Calculated properties

Crystal & Space group & Functional & Result & measured \\
\hline
HfO₄RbSc & C2/m & hybrid DFT (HSE06) & theoretical least direct gap 6.46 eV; density 5.87 g/cm³; energy above competing phases -14 meV/atom & - \\
O₈RbTlW₂ & C2/c & r²SCANh & theoretical least direct gap 3.39 eV; theoretical band gap with spin-orbit coupling 3.30 eV; density 8.16 g/cm³; energy above competing phases -3 meV/atom & - \\
CCl₉Sb & R3 & r²SCAN+D4 & theoretical least direct gap 1.60 eV & - \\
CaMnO₆Tc₂ & R3 & hybrid DFT (HSE06) & theoretical least direct gap 2.70 eV & - \\
BaCuFTe & P4/nmm & hybrid DFT (HSE06) & theoretical least direct gap 2.00 eV; density 6.20 g/cm³; energy above competing phases -25 meV/atom & band gap = 2.3 eV (P4/nmm, 298 K, bulk) \\
F₇Ti₂Tl & Cmmm & hybrid DFT (HSE06) & theoretical least direct gap 3.16 eV & - \\
F₄LiRu & Cmmm & hybrid DFT (HSE06) & theoretical least direct gap 2.81 eV & - \\
copper aluminium diselenide & Pna2₁ & hybrid DFT (HSE06) & theoretical least direct gap 2.40 eV & CuAlSe2 (chalcopyrite, I-42d): band gap = 2.71 eV \\
AlCs₂H₆Li & P3̄m1 & hybrid DFT (HSE06) & theoretical least direct gap 3.79 eV & - \\
AuC₂Cs & P4/mmm & hybrid DFT (HSE06) & theoretical least direct gap 2.88 eV; density 4.81 g/cm³; energy above competing phases 313 meV/atom & - \\
CaNiO₃ & Pnma & r²SCAN+U & theoretical least direct gap 2.02 eV & - \\
InLuO₃ & R3c & hybrid DFT (HSE06) & theoretical least direct gap 4.09 eV; density 8.48 g/cm³; energy above competing phases 39 meV/atom & InLuO3 (P63cm): density = 8.3 g/cm³ \\